Computed values

1. clean (110) surface of In₀.₅Ga₀.₅As, reaction AsH3(g) → AsH2* + H* (dissociative adsorption; AsH2 goes to the Ga atom and H to the As atom) at two bonded surface atoms (bare Ga and bare As), 1.46 nm² cell: r2SCAN+rVV10 (remark: one random arrangement of the alloy) new As-Ga bond length in the product 2.43 Å, new H-As bond length in the product 1.55 Å